1. reaction Al(MeCp)(CH3)2* → Al(MeCp)(CH3)* + CH3* on Al-terminated D023-ZrAl3(110): optB88-vdW//rev-vdW-DF2 (remark: the same calculation in rev-vdW-DF2 missed its lab check; no saddle was found on the path) forward barrier on the proposed reaction coordinate, measured from the adsorbed reactant 0.00 eV, E_a,app along the proposed path (gas-phase reactant as reference) -1.55 eV
2. amorphous 10:1:1 indium-gallium-zinc oxide, O atom (bonded to 3 In at 2.09 to 2.23 Å), quenched structure 6, no defects: HSE06 on r²SCAN geometries (remark: such values missed their lab check; a learned potential made the glass) ¹⁷O NMR quadrupolar coupling parameter C_Q 5.71 MHz
3. cubic ScAl in #221, suspended (100)-oriented film, 0.51 nm in thickness,, thickness 3 atomic layers, two Al-terminated surfaces, T = 300 K, I ∥ [010]: RPBE on rescaled r²SCAN geometries (remark: not checked against measurements) G_ball/W (ΔE_F = -0.2 eV) 5.79 G₀/nm, G_ball/W (ΔE_F = -0.1 eV) 5.15 G₀/nm, G_ball/W (ΔE_F = +0.1 eV) 3.82 G₀/nm, G_ball/W (ΔE_F = +0.2 eV) 3.26 G₀/nm
4. 4H-silicon carbide, magnesium–hydrogen complex (Mg(Si)–H(i)), lowest-energy structure taken separately for each charge: r2SCAN (remark: not checked against measurements) relaxation volume at charge -1, Fermi level at the top of the valence band 10.2 Å³, relaxation volume at charge -1, Fermi level at the bottom of the conduction band 9.8 Å³, ∂E^f/∂ε_biax, (001) plane, tensile ε > 0, q = -1, E_F = VBM -259 meV/%, minimum ∂E_form/∂ε over orientations, uniaxial tension along [100] with lateral relaxation, charge state -1, Fermi level at E_v -113 meV/%, maximum strain derivative of the defect formation energy over orientations, uniaxial tension along [100], charge state -1, Fermi level at the VBM -99 meV/%
5. zinc blende gallium arsenide in #216, boron–vacancy complex (B(Ga)–V(Ga)), charge -2, spin 1/2, about Cs symmetry, nucleus: As with 1 B at 2.16 Å and 3 Ga at 2.49 Å, 3.48 Å from the atom with the most spin: r²SCAN on HSE06 geometries (remark: the isotropic part lacks core polarization; in a test radical the isotropic part was over 25% off the all-electron value) isotropic part of the ⁷⁵As hyperfine interaction 68.8 MHz, ⁷⁵As anisotropic HFCC (A∥ − A_iso)/2 14.9 MHz
6. low-cristobalite SiO2(101) with 4.9 NH2 per square nanometre, etch step (*O)2SiF2 + H2O(g) → (*O)SiF2(OH) + *OH (H2O breaking the Si-O back bond; once the site has reacted with 1 HF), periodic slab with a lateral area of 1.63 nm²: transition-state theory on HSE06-D3(BJ)//r²SCAN+rVV10 (remark: r2SCAN+rVV10 missed its lab check on barriers; the surface is metastable, as it has a lower form) log10 of the reaction rate per free site in s⁻¹ from the gas phase at 1 Torr and 25 °C -13.7, log10 of the reaction rate per free site in s⁻¹ from the gas phase at 1 Torr and 250 °C -7.2, log10 of the reaction rate per free site in s⁻¹ from the gas phase at 1 Torr and 600 °C -3.7, log10 of the elementary-step rate constant in s⁻¹ from the adsorbed state at T = 25 °C -10.5, log10 of the elementary-step rate constant in s⁻¹ from the adsorbed state at T = 250 °C -1.3, log10 of the elementary-step rate constant in s⁻¹ from the adsorbed state at T = 600 °C 3.5
7. adsorbed Sb cluster of size n = 6 on Ir(111), minimum-energy surface-parallel geometry: r²SCAN+rVV10 (remark: the program warned about an electronic state) min. d(Sb–Sb), intracluster 3.08 Å, distance to the nearest surface Ir atom 2.53 Å, cluster charge by Bader (QTAIM) partitioning 2.87 e, sum of the Hirshfeld spin moments of the cluster atoms 0.0 μ_B, adhesion energy from a single-point free-cluster reference at the supported geometry (positive if bound) 20.86 eV
8. reactant complex of the gas-phase ligand exchange Sn(N(CH3)2)4 + Zn(C2H5)2 → Sn(N(CH3)2)3(C2H5) + Zn(N(CH3)2)(C2H5), multiplicity: singlet: ωB97X-D3(BJ) S − S(separated reactants) at 298 K and 1 bar -189.7 J/(mol K), additional inter-reactant N–Zn bond distance 2.39 Å, bond order (Mayer) of the additional N···Zn bonding interaction between the reactants 0.14, net Hirshfeld charge on the first reactant moiety 0.26 e
9. bare (110)-oriented copper surface, ordered monolayer of the thiol C6H6S (R-SH → RS* + ½ H2, R = phenyl), packing density 3.72 molecules/nm², 1 per supercell: optB88-vdW on rev-vdW-DF2 geometries (remark: this kind of calculation missed its lab check; without the metal adatoms that real thiolates bind; such changes were mostly too negative; noisy by about 0.05 eV; a thicker slab binds a little more weakly) work function difference (coated minus uncoated) -0.58 eV
10. wurtzite zinc oxide, silver–indium complex (Ag(Zn)–In(Zn)), charge 0, atom: O with 2 Zn at 1.94 Å, 1 In at 2.03 Å and 1 Ag at 2.37 Å, 2.0 Å from the defect: r2SCAN ground-state partial charge on oxygen from Bader analysis -1.24 e, Δq_Bader(O) relative to the pristine bulk 0.03 e
11. hydroxyl-terminated beta-Ga2O3 (010) surface carrying 5.8 OH/nm² at terminal sites and 5.8 OH/nm² at bridging sites, Mo atom (bonded to 6 F, and to O of the surface) of intact adsorbed MoF6, adsorbed at a surface density of 0.73 × 10¹⁴ per cm²: PBEsol ΔSCF on r²SCAN+rVV10 geometries (remark: not checked against measurements; at best metastable, as a reacted form is lower; a bond of the surface opens; less sure, as electrons probably drifted into a level that the hole pulls down; less sure for a transition metal in a compound) Mo 3d5/2 chemical shift referenced to the molybdenum atom bonded to 6 F in the free MoF6 molecule -3.99 eV
12. diffusion of the pair of substitutional Ti and a vacancy on Ru sites along the Σ5 (310)[001] symmetric tilt grain boundary in CsCl-type RuAl: PBEsol (remark: not checked against measurements; not relaxed in its magnetic state) point-defect segregation energy from bulk RuAl (negative if exothermic) -2.00 eV
13. amorphous ternary oxide containing indium and zinc in a mole ratio of 1 to 5, 12 In atoms, quenched structure 5, no defects: r2SCAN (remark: such values missed their lab check, which had only other elements; a learned potential made the glass) mean absolute ¹¹⁵In NQCC (C_Q) over all In nuclei 209 MHz, mean abs(C_Q) of ¹¹⁵In (3 sites, In–O CN = 5) 238 MHz, mean abs(C_Q) of ¹¹⁵In (7 sites, In–O CN = 6) 185 MHz
14. amorphous InGaZnO4 with a low mass density of 4.75 g cm⁻³, O atom (neighbours Zn at 1.82 Å (which has 3 O), In at 2.10 Å (5 O), In at 2.23 Å (5 O); 3.91 Å from the defect) at an O vacancy (charge 0; the missing O was bonded to 3 In and 1 Ga; nearest metals In at 2.0 Å, Ga at 2.0 Å, In at 2.2 Å, In at 2.5 Å and Zn at 3.5 Å), convolved with a 1 eV broadening function, energies calibrated on the observed peak of ZnO: LAK with a full core hole on r²SCAN geometries (remark: such values missed their lab check; a learned potential made the glass) E_onset (O K-edge, σ = 0.25 Mb) 530.47 eV, center of mass of the O K-edge XAS spectrum between 528 and 548 eV 538.45 eV, O K-edge XAS peak position (1st of 5 peaks) 532.8 eV, energy of the 2nd of 5 peaks in the O K-edge XANES 536.1 eV, O K-edge photoabsorption peak location (no. 3 of 5) 538.4 eV, X-ray absorption peak energy E_p (O K edge, 4th of 5 peaks) 542.8 eV
15. monoclinic hafnium oxide, tin–tungsten complex (Sn(Hf)–W(Hf)), charge 0, spin 1, about C1 symmetry, nucleus: Hf with 7 O at 2.04 to 2.25 Å, 3.41 Å from the atom with the most spin: DD-PBE0 on HSE06 geometries (remark: hardly checked against measurements for such a metal; the isotropic part lacks core polarization) A_iso(¹⁷⁷Hf) 5.97 MHz, ¹⁷⁷Hf anisotropic hyperfine parameter b (A∥ = a + 2b) 0.22 MHz
16. fluorine-terminated m-ZrO2(-111) with a F surface density of 18.0 nm⁻², reaction Zr* + F* + Hdmae(g) → Zr(dmae)* + HF(g) (dmae = 2-dimethylaminoethoxide) at a top Zr atom (originally bonded to 6 F; already out on the surface, 6.4 Å from its lattice site), with surface reconstruction, 1.33 nm² surface cell: RPBE//r²SCAN+rVV10 (remark: not checked against measurements; the surface has many rebuilt forms, and lower ones may exist; the surface is metastable, as it has a lower form) energy of reaction for ligand uptake 0.91 eV
17. β-Si3N4(0001) functionalized with NH2 at 6.0/nm² and NH at 6.0/nm², band of the antisymmetric Si-N stretch of NH bonded to two Si (one mode per cell) at the reacting site after the step N-H* + SiH3(NiPr2) → N-SiH3* + HNiPr2, lateral cell size 1.5 nm²: PBEsol (remark: not checked against measurements; the product may have lower forms) integrated IR absorption intensity per cell, polarised along the surface normal 110 km/mol
18. isolated slab with 6 metal-atom layers built from bulk P21/c ZrO2 in the (-111) orientation, Zr-site Be doping in the outermost metal layer, 1 Be and 1 vacant O site per 44 Å² of film, uncapped: r²SCAN+rVV10 (remark: not checked against measurements) mean doping-induced bond-vector change in cation layer 1 from the dopant-side face 0.64 Å, mean doping-induced bond-vector change in cation layer 2 from the dopant-side face 0.08 Å, mean doping-induced bond-vector change in cation layer 3 from the dopant-side face 0.03 Å, mean doping-induced bond-vector change in cation layer 4 from the dopant-side face 0.01 Å, mean doping-induced bond-vector change in cation layer 5 from the dopant-side face 0.01 Å, mean doping-induced bond-vector change in cation layer 6 from the dopant-side face 0.01 Å
19. a Si dangling bond (backed by three Si) with added Cl near the interface of Si2N2O on Si(001), 1.0 Å into the Si from interface 2: HSE06 (remark: one site in one model) total spin magnetization in charge state 0 0.00 μ_B, shortest bond distance from the Cl atom, to a neighbouring Si, charge state 0 2.058 Å, IAO atomic charge of Cl for the defect in charge state 0 -0.23 e
20. atomic Ni incorporated interstitially in a-C:H ([H] = 36 at.%), defect charge 0, ensemble average over cells: PBEsol on r²SCAN geometries (remark: not checked against measurements; the glass is a bond-switching model; a lower path may be missing) E_m for migration 10 Å away from the lowest-energy site 2.63 eV
21. SiH3Cl* dissociation to SiH2Cl* and H* on CH3CH(CH3)O-precovered (4.4 nm⁻²), Si-terminated C54-TiSi2(111), simulation cell of 1.36 nm² in the surface plane: harmonic transition-state theory on rev-vdW-DF2 (remark: this method missed its lab check on clean surfaces' barriers; the surface itself rearranges; the layer rearranges into a higher form than its reference, and a lower one may exist; the layer has a lower arrangement that the search missed; counts from the reactant's rearranged layer; the top may be too high, as its layer is in a higher form than the reactant's; the search may have missed a lower arrangement of the layer) log10 k_b (s⁻¹ per site, unit coverages) at 300 °C 10.2
22. transition state for acid hydrolysis of the Ga-N bond of Ga(OH)F(H2O)-NHGa(OH)2(H2O) (a GaN cluster model) by H3O⁺ in water, 3 further explicit waters, etchant at 1 mol/L, hydrolysis; at this point: Ga-N breaks and H transfer: B3LYP-D4/C-PCM r(Ga–N_leaving) 2.907 Å, absolute value of the imaginary frequency 135 cm⁻¹
23. cubic zirconium nitride (ZrN) in #225, interstitial argon (Ar(i)) diffusion, resting state: Ar_N + kicked-out N, values at the highest TS for 3D diffusion, Ar coordination: 4 N + 6 Zr, off-lattice host N: r2SCAN QTAIM atomic charge q(Ar) -0.30 e, volume of the Ar atom's Bader basin 14.7 Å³
24. amorphous Ga-Zn oxide (Ga:Zn = 5:1), Ga atom (bonded to 4 O at 1.81 to 1.86 Å) (the higher in coupling of 2 such), defect-free, quenched sample 4: r2SCAN (remark: such values missed their lab check; a learned potential made the glass) gallium-71 quadrupolar coupling C_Q -19.2 MHz, η (EFG) 0.72
25. N diffusion along the Σ13 (31-40)[0001] symmetric tilt grain boundary in hcp Ru: r2SCAN (remark: this method missed its lab check) activation enthalpy of diffusion in the [0001] direction, including any defect formation enthalpy 0.54 eV, activation enthalpy of diffusion in the [5-720] direction, including any defect formation enthalpy 1.75 eV, activation energy in the easiest direction minus the bulk value -0.47 eV, minimum Q_gb plus segregation energy, relative to lattice diffusion -1.99 eV
26. polar orthorhombic (Pca21) ZrO2 with Ge on 6.25% of the cation sites and Ti on 6.25% of the cation sites, stress-free, one quasi-random Zr28Ge2Ti2O64 cell: PBEsol (remark: linear only in small fields) ε_r^S (static, mean) 34.7, ε_11^S (static, a = long axis) 23.3, static relative permittivity ε_r along the b axis at constant strain 38.8, static dielectric constant parallel to the polarization axis c at constant strain 41.9
27. interstitial H near the a-Al2O3/a-SiO2 interface, host a-SiO2, depth from interface 1: 4.7 Å, bonded neighbors: 1 O at q = +1, 1 Si at q = -1, Fermi level: VBM of a-Al2O3, reservoir: H2 molecules: HISS (remark: one site in one model; the H stays a proton, with its electrons on the stack's own atoms; not converged with the cell's size; not checked against measurements) ΔE_f, charge state 0 1.75 eV
28. (100) surface of LiF, ligand transfer F* + Ga(NMe2)3 → NMe2* + GaF(NMe2)2, which hands NMe2 to a top Li atom (originally bonded to 5 F), lateral cell area of 1.18 nm²: ωB97M-V//r²SCAN+rVV10 (remark: not checked against measurements) ΔE_ads before reaction (negative if bound) -1.09 eV, net reaction energy including product desorption, relative to the separated reactants, for the lowest-energy surface form found 2.24 eV
29. Zn-doped γ-InSe (space group R3m), 6.25% Zn on the In sublattice, 1.1×10²¹ cm⁻³, bulk layered crystal, periodic array of neutral dopants, site beside 3 Se and 1 In (in its layer's lower half, along z), at the undoped r2SCAN+rVV10 lattice, a competing form, moved to the site beside 3 Se and 1 In (in its layer's upper half, along z), site symmetry 3m: r²SCAN+rVV10 (remark: not checked against measurements) energy referenced to the most stable defect geometry with local symmetry 3m 0.01 eV, average first-shell distance around zinc 2.516 Å, shortest Zn nearest-neighbor distance 2.467 Å, maximum Zn–ligand bond length 2.664 Å, off-centre displacement of zinc 0.14 Å
30. first transition state in the aqueous oxidation of the Ge-Si bond of Ge(OH)3-SiH3 (a cluster model of SiGe) by H2O2 with NH3, 3 further explicit waters, etchant at 1 mol/L, its parts already together, multistep oxidation; at this point: Si-O forms: ωB97M-V/SMD//B3LYP-D4 bond order (Wiberg) of the Ge–Si linkage to the departing fragment 0.89, IAO atomic charge at the Ge centre 1.31 e, IAO atomic charge on the departing Si atom 0.45 e
31. hexagonal molybdenum phosphide (MoP) in #187, vacancy-mediated platinum diffusion, substituting for Mo, as a complex with a vacant Mo site: optB86b-vdW on r²SCAN geometries (remark: not checked against measurements; a structure wasn't relaxed in its final electronic state) impurity–vacancy binding energy (positive if attractive) 0.24 eV
32. Mg/Si co-substituted AlN in the layered hexagonal phase, kept flat, with cation-site fractions of 16.7% and 16.7%, respectively, epitaxially strained to the (0001) plane of the wurtzite phase at -1% biaxial strain, single Al32Mg8Si8N48 SQS: r2SCAN (remark: not checked against measurements) a-axis length 3.089 Å, c 4.584 Å